DFT results

the gas-phase dissociative ionization e⁻ + Ru(EtCp)(CO)2 → Ru(CO)2 + EtCp⁺ + 2 e⁻
functional: r2SCAN-D4//ωB97X-D3(BJ)
remark: not checked against measurements; a ground state's spin is unsure
thermochemical onset at 0 K: 11.79 eV